Simulation summary

At the r2SCAN+rVV10 level, tetragonal Rb2PtI2Br4 (No. 139) shows an in-plane (ab) electron effective mass of 0.52 mₑ and a m_e* along c of 0.30 mₑ. At the r2SCAN+rVV10 shifted to the HSE06 gap level, orthorhombic C2H4N3O4PZn (No. 29) shows a n (E ∥ a, λ = 589 nm) of 1.59, a refractive index along the b axis at 589 nm of 1.70 and a refractive index along the c axis at 589 nm of 1.64. According to DFT-HSE06, trigonal AlCr3O6 (No. 164) has a maximum absolute local magnetic moment on Cr (atomic-sphere integration) of 2.45 Bohr magnetons. At the DFT-r2SCAN level, PdPtAgB (R3m) shows a CIELAB lightness of 78, a CIE a* of 4, a CIELAB b* of 12 and a metric chroma C*_ab of 12.